Simulation summary

NbTaK2O6 (Cm) was studied in r2SCAN, where its shortest Nb–X distance (X any atom) equals 1.888 Å.

Within r2SCAN, NbAs2 (C2/m) (started as C2/m) is found to have a shortest Nb–X distance (X any atom) of 2.668 Å.